Calculated properties

At the hybrid DFT (HSE06) level, the N(O)-N(O) associate in ordered Hf0.5Zr0.5O2 [No. 7] (atomically ordered alloy, global-minimum geometry for each charge state q) (remark: the supercell may bias an open shell's anisotropy; not checked against measurements) shows a formation energy relative to the unstrained crystal at -1.5% hydrostatic volume strain, charge +3, Fermi energy at the valence band edge of 240 meV, a formation energy relative to the unstrained crystal at +1.5% hydrostatic volume strain, charge +3, Fermi energy at the valence band edge of -261 meV, a change in defect formation energy at -2% biaxial strain in the (001) plane for charge state +3, with the Fermi level at the VBM of 468 meV, a change in defect formation energy at +2% biaxial strain in the (001) plane for charge state +3, with the Fermi level at the VBM of -606 meV, a ΔEf (q = +3, EF = E_VBM) at -1% strain under uniaxial stress along [100] of 143 meV and a ΔEf (q = +3, EF = E_VBM) at +1% strain under uniaxial stress along [100] of -146 meV.
At the hybrid DFT (HSE06) level, substitutional vanadium on the gallium site in β-gallium sesquioxide [No. 12] (lowest-energy configuration for each charge state) (remark: the supercell may bias an open shell's anisotropy; not checked against measurements) shows a formation energy relative to the unstrained crystal at -1.5% hydrostatic volume strain, charge +1, Fermi energy at the valence band edge of -16 meV, a formation energy relative to the unstrained crystal at +1.5% hydrostatic volume strain, charge +1, Fermi energy at the valence band edge of 16 meV, a change in defect formation energy at -2% biaxial strain in the (001) plane for charge state +1, with the Fermi level at the VBM of -48 meV, a change in defect formation energy at +2% biaxial strain in the (001) plane for charge state +1, with the Fermi level at the VBM of 140 meV, a ΔEf (q = +1, EF = E_VBM) at -1% strain under uniaxial stress along [100] of -21 meV and a ΔEf (q = +1, EF = E_VBM) at +1% strain under uniaxial stress along [100] of 23 meV.
According to hybrid DFT (HSE06), the Ca(Y)-Ge(Y) associate in cubic yttrium sesquioxide (lowest-energy configuration for each charge state) (remark: the supercell may bias an open shell's anisotropy; not checked against measurements) has a formation energy relative to the unstrained crystal at -1.5% hydrostatic volume strain, charge +2, Fermi energy at the valence band edge of -36 meV, a formation energy relative to the unstrained crystal at +1.5% hydrostatic volume strain, charge +2, Fermi energy at the valence band edge of 20 meV, a formation energy shift for q = +2 at EF = EV under -2% in-plane biaxial strain on (001), energetically preferred orientation of -175 meV, a formation energy shift for q = +2 at EF = EV under +2% in-plane biaxial strain on (001), energetically preferred orientation of 27 meV, an E_form(ε = -1%) − E_form(ε = 0), uniaxial σ ∥ [110], q = +2, EF = EV, lowest-energy orientation of -31 meV and an E_form(ε = +1%) − E_form(ε = 0), uniaxial σ ∥ [110], q = +2, EF = EV, lowest-energy orientation of 3 meV.
At the hybrid DFT (HSE06) level, the Y(Al)-V(Al) associate in α-aluminum(III) oxide (lowest-energy configuration for each charge state) (remark: not checked against measurements) shows a formation energy relative to the unstrained crystal at -1.5% hydrostatic volume strain, charge -3, Fermi energy at the valence band edge of 481 meV, a formation energy relative to the unstrained crystal at +1.5% hydrostatic volume strain, charge -3, Fermi energy at the valence band edge of -490 meV, a change in defect formation energy at -2% biaxial strain in the (001) plane for charge state -3, with the Fermi level at the VBM of 566 meV, a change in defect formation energy at +2% biaxial strain in the (001) plane for charge state -3, with the Fermi level at the VBM of -1339 meV, an E_form(ε = -1%) − E_form(ε = 0), uniaxial σ ∥ [100], q = -3, EF = EV, lowest-energy orientation of 39 meV and an E_form(ε = +1%) − E_form(ε = 0), uniaxial σ ∥ [100], q = -3, EF = EV, lowest-energy orientation of -274 meV.
At the hybrid DFT (HSE06) level, F on O's site next to Zn on Sn's site in rutile SnO2 [P42/mnm] (in its lowest form at each charge) (remark: not checked against measurements) shows a formation energy relative to the unstrained crystal at -1.5% hydrostatic volume strain, charge -1, Fermi energy at the valence band edge of 36 meV, a formation energy relative to the unstrained crystal at +1.5% hydrostatic volume strain, charge -1, Fermi energy at the valence band edge of -44 meV, a change in defect formation energy at -2% biaxial strain in the (001) plane for charge state -1, with the Fermi level at the VBM of 72 meV, a change in defect formation energy at +2% biaxial strain in the (001) plane for charge state -1, with the Fermi level at the VBM of -118 meV, a ΔEf (q = -1, EF = E_VBM) at -1% strain under uniaxial stress along [100] of 10 meV and a ΔEf (q = -1, EF = E_VBM) at +1% strain under uniaxial stress along [100] of -9 meV.
At the hybrid DFT (HSE06) level, the Sn(Si)-Te(Si) associate in diamond cubic elemental silicon (lowest-energy configuration for each charge state) shows a formation energy relative to the unstrained crystal at -1.5% hydrostatic volume strain, charge +2, Fermi energy at the valence band edge of 230 meV, a formation energy relative to the unstrained crystal at +1.5% hydrostatic volume strain, charge +2, Fermi energy at the valence band edge of -223 meV, a formation energy shift for q = +2 at EF = EV under -2% in-plane biaxial strain on (001), energetically preferred orientation of 568 meV, a formation energy shift for q = +2 at EF = EV under +2% in-plane biaxial strain on (001), energetically preferred orientation of -46 meV, an E_form(ε = -1%) − E_form(ε = 0), uniaxial σ ∥ [110], q = +2, EF = EV, lowest-energy orientation of 230 meV and an E_form(ε = +1%) − E_form(ε = 0), uniaxial σ ∥ [110], q = +2, EF = EV, lowest-energy orientation of -16 meV.
At the hybrid DFT (HSE06) level, Al on Hf's site next to W on Hf's site in monoclinic HfO2 [P21/c] (in its lowest form at each charge) (remark: the supercell may bias an open shell's anisotropy; not checked against measurements) shows a formation energy relative to the unstrained crystal at -1.5% hydrostatic volume strain, charge -1, Fermi energy at the valence band edge of -132 meV, a formation energy relative to the unstrained crystal at +1.5% hydrostatic volume strain, charge -1, Fermi energy at the valence band edge of 156 meV, a change in defect formation energy at -2% biaxial strain in the (001) plane for charge state -1, with the Fermi level at the VBM of -401 meV, a change in defect formation energy at +2% biaxial strain in the (001) plane for charge state -1, with the Fermi level at the VBM of 337 meV, a ΔEf (q = -1, EF = E_VBM) at -1% strain under uniaxial stress along [100] of 1 meV and a ΔEf (q = -1, EF = E_VBM) at +1% strain under uniaxial stress along [100] of 5 meV.
According to hybrid DFT (HSE06), B on C's site next to Si on C's site in 4H-SiC [P63mc] (in its lowest form at each charge) (remark: not checked against measurements) has a formation energy relative to the unstrained crystal at -1.5% hydrostatic volume strain, charge -1, Fermi energy at the valence band edge of 454 meV, a formation energy relative to the unstrained crystal at +1.5% hydrostatic volume strain, charge -1, Fermi energy at the valence band edge of -445 meV, a change in defect formation energy at -2% biaxial strain in the (001) plane for charge state -1, with the Fermi level at the VBM of 996 meV, a change in defect formation energy at +2% biaxial strain in the (001) plane for charge state -1, with the Fermi level at the VBM of -1132 meV, an E_form(ε = -1%) − E_form(ε = 0), uniaxial σ ∥ [100], q = -1, EF = EV, lowest-energy orientation of 133 meV and an E_form(ε = +1%) − E_form(ε = 0), uniaxial σ ∥ [100], q = -1, EF = EV, lowest-energy orientation of -251 meV.
At the hybrid DFT (HSE06) level, Ca on Al's site next to Ge on Al's site in wurtzite AlN [P63mc] (in its lowest form at each charge) (remark: the pair may not be bound; not checked against measurements) shows a formation energy relative to the unstrained crystal at -1.5% hydrostatic volume strain, charge -2, Fermi energy at the valence band edge of 434 meV, a formation energy relative to the unstrained crystal at +1.5% hydrostatic volume strain, charge -2, Fermi energy at the valence band edge of -432 meV, a change in defect formation energy at -2% biaxial strain in the (001) plane for charge state -2, with the Fermi level at the VBM of 992 meV, a change in defect formation energy at +2% biaxial strain in the (001) plane for charge state -2, with the Fermi level at the VBM of -1107 meV, an E_form(ε = -1%) − E_form(ε = 0), uniaxial σ ∥ [100], q = -2, EF = EV, lowest-energy orientation of 181 meV and an E_form(ε = +1%) − E_form(ε = 0), uniaxial σ ∥ [100], q = -2, EF = EV, lowest-energy orientation of -211 meV.
At the hybrid DFT (HSE06) level, B on Si's site next to Ga on Si's site in alpha-quartz SiO2 [P3221] (in its lowest form at each charge) (remark: the pair may not be bound; not checked against measurements) shows a formation energy relative to the unstrained crystal at -1.5% hydrostatic volume strain, charge -2, Fermi energy at the valence band edge of -18 meV, a formation energy relative to the unstrained crystal at +1.5% hydrostatic volume strain, charge -2, Fermi energy at the valence band edge of 12 meV, a change in defect formation energy at -2% biaxial strain in the (001) plane for charge state -2, with the Fermi level at the VBM of -9 meV, a change in defect formation energy at +2% biaxial strain in the (001) plane for charge state -2, with the Fermi level at the VBM of -23 meV, an E_form(ε = -1%) − E_form(ε = 0), uniaxial σ ∥ [100], q = -2, EF = EV, lowest-energy orientation of -24 meV and an E_form(ε = +1%) − E_form(ε = 0), uniaxial σ ∥ [100], q = -2, EF = EV, lowest-energy orientation of -47 meV.
At the hybrid DFT (HSE06) level, the Fe(Ga)-V(Ga) associate in hexagonal gallium mononitride (lowest-energy configuration for each charge state) (remark: the spin is unsure; not checked against measurements) shows a formation energy relative to the unstrained crystal at -1.5% hydrostatic volume strain, charge -1, Fermi energy at the valence band edge of 60 meV, a formation energy relative to the unstrained crystal at +1.5% hydrostatic volume strain, charge -1, Fermi energy at the valence band edge of -76 meV, a change in defect formation energy at -2% biaxial strain in the (001) plane for charge state -1, with the Fermi level at the VBM of -31 meV, a change in defect formation energy at +2% biaxial strain in the (001) plane for charge state -1, with the Fermi level at the VBM of -289 meV, an E_form(ε = -1%) − E_form(ε = 0), uniaxial σ ∥ [100], q = -1, EF = EV, lowest-energy orientation of -39 meV and an E_form(ε = +1%) − E_form(ε = 0), uniaxial σ ∥ [100], q = -1, EF = EV, lowest-energy orientation of -60 meV.
At the hybrid DFT (HSE06) level, the S(C)-H(i) associate in diamond (carbon) (lowest-energy configuration for each charge state) shows a formation energy relative to the unstrained crystal at -1.5% hydrostatic volume strain, charge -1, Fermi energy at the valence band edge of 500 meV, a formation energy relative to the unstrained crystal at +1.5% hydrostatic volume strain, charge -1, Fermi energy at the valence band edge of -491 meV, an E_form(ε = -1%) − E_form(ε = 0), uniaxial σ ∥ [110], q = -1, EF = EV, lowest-energy orientation of 47 meV and an E_form(ε = +1%) − E_form(ε = 0), uniaxial σ ∥ [110], q = -1, EF = EV, lowest-energy orientation of -667 meV.
At the hybrid DFT (HSE06) level, an In(i) center in zinc blende indium monophosphide [No. 216] (lowest-energy configuration for each charge state) shows a formation energy relative to the unstrained crystal at -1.5% hydrostatic volume strain, charge +3, Fermi energy at the valence band edge of 223 meV, a formation energy relative to the unstrained crystal at +1.5% hydrostatic volume strain, charge +3, Fermi energy at the valence band edge of -215 meV, a change in defect formation energy at -2% biaxial strain in the (001) plane for charge state +3, with the Fermi level at the VBM of 496 meV, a change in defect formation energy at +2% biaxial strain in the (001) plane for charge state +3, with the Fermi level at the VBM of 109 meV, a ΔEf (q = +3, EF = E_VBM) at -1% strain under uniaxial stress along [110] of 221 meV and a ΔEf (q = +3, EF = E_VBM) at +1% strain under uniaxial stress along [110] of 29 meV.
At the hybrid DFT (HSE06) level, the In(Ge)-S(Ge) associate in diamond-cubic germanium (lowest-energy configuration for each charge state) shows a change in defect formation energy at -1.5% volumetric strain under hydrostatic deformation, charge state 0 of 94 meV, a change in defect formation energy at +1.5% volumetric strain under hydrostatic deformation, charge state 0 of -95 meV, a ΔEf at -2% biaxial strain in the (001) plane, lowest-energy defect orientation, q = 0 of 111 meV, a ΔEf at +2% biaxial strain in the (001) plane, lowest-energy defect orientation, q = 0 of -196 meV, a formation energy at -1% strain under [110] uniaxial stress relative to the unstrained crystal, charge state 0, energetically most favourable orientation of 13 meV and a formation energy at +1% strain under [110] uniaxial stress relative to the unstrained crystal, charge state 0, energetically most favourable orientation of -73 meV.
According to hybrid DFT (HSE06), Ge on Zr's site next to Ta on Zr's site in monoclinic ZrO2 [P21/c] (in its lowest form at each charge) (remark: not checked against measurements) has a formation energy relative to the unstrained crystal at -1.5% hydrostatic volume strain, charge +1, Fermi energy at the valence band edge of -153 meV, a formation energy relative to the unstrained crystal at +1.5% hydrostatic volume strain, charge +1, Fermi energy at the valence band edge of 129 meV, a change in defect formation energy at -2% biaxial strain in the (001) plane for charge state +1, with the Fermi level at the VBM of -710 meV, a change in defect formation energy at +2% biaxial strain in the (001) plane for charge state +1, with the Fermi level at the VBM of 476 meV, a ΔEf (q = +1, EF = E_VBM) at -1% strain under uniaxial stress along [100] of -94 meV and a ΔEf (q = +1, EF = E_VBM) at +1% strain under uniaxial stress along [100] of 97 meV.
At the hybrid DFT (HSE06) level, Mg on Al's site next to Si on Al's site in rhombohedral LaAlO3 [R-3c] (in its lowest form at each charge) (remark: rough, as the host's stress is far from linear; not checked against measurements) shows a change in defect formation energy at -1.5% volumetric strain under hydrostatic deformation, charge state 0 of 42 meV, a change in defect formation energy at +1.5% volumetric strain under hydrostatic deformation, charge state 0 of -45 meV, a ΔE_form (+2% biaxial strain, (001) plane, q = 0) of -119 meV, a formation energy at -1% strain under [100] uniaxial stress relative to the unstrained crystal, charge state 0, energetically most favourable orientation of 2 meV and a formation energy at +1% strain under [100] uniaxial stress relative to the unstrained crystal, charge state 0, energetically most favourable orientation of -15 meV.
At the hybrid DFT (HSE06) level, the O(N)-S(N) associate in boron nitride (BN) [No. 216] (lowest-energy configuration for each charge state) (remark: the pair may not be bound; not checked against measurements) shows a formation energy relative to the unstrained crystal at -1.5% hydrostatic volume strain, charge +2, Fermi energy at the valence band edge of 387 meV, a formation energy relative to the unstrained crystal at +1.5% hydrostatic volume strain, charge +2, Fermi energy at the valence band edge of -379 meV, a formation energy shift for q = +2 at EF = EV under -2% in-plane biaxial strain on (001), energetically preferred orientation of 1004 meV, a formation energy shift for q = +2 at EF = EV under +2% in-plane biaxial strain on (001), energetically preferred orientation of -429 meV, an E_form(ε = -1%) − E_form(ε = 0), uniaxial σ ∥ [110], q = +2, EF = EV, lowest-energy orientation of 292 meV and an E_form(ε = +1%) − E_form(ε = 0), uniaxial σ ∥ [110], q = +2, EF = EV, lowest-energy orientation of -117 meV.
According to hybrid DFT (HSE06), the V(Be)-V(Be) associate in wurtzite beryllium monoxide (lowest-energy configuration for each charge state) (remark: not checked against measurements) has a change in defect formation energy at -1.5% volumetric strain under hydrostatic deformation, charge state 0 of 97 meV, a change in defect formation energy at +1.5% volumetric strain under hydrostatic deformation, charge state 0 of -116 meV, a ΔE_form (-2% biaxial strain, (001) plane, q = 0) of 102 meV, a ΔE_form (+2% biaxial strain, (001) plane, q = 0) of -290 meV, a formation energy at -1% strain under [100] uniaxial stress relative to the unstrained crystal, charge state 0, energetically most favourable orientation of -35 meV and a formation energy at +1% strain under [100] uniaxial stress relative to the unstrained crystal, charge state 0, energetically most favourable orientation of -83 meV.
According to hybrid DFT (HSE06), Ge on La's site next to Ge on La's site in hexagonal La2O3 [P-3m1] (in its lowest form at each charge) (remark: not checked against measurements) has a formation energy relative to the unstrained crystal at -1.5% hydrostatic volume strain, charge -2, Fermi energy at the valence band edge of 118 meV, a formation energy relative to the unstrained crystal at +1.5% hydrostatic volume strain, charge -2, Fermi energy at the valence band edge of -158 meV, a change in defect formation energy at +2% biaxial strain in the (001) plane for charge state -2, with the Fermi level at the VBM of -415 meV, an E_form(ε = -1%) − E_form(ε = 0), uniaxial σ ∥ [100], q = -2, EF = EV, lowest-energy orientation of -124 meV and an E_form(ε = +1%) − E_form(ε = 0), uniaxial σ ∥ [100], q = -2, EF = EV, lowest-energy orientation of -115 meV.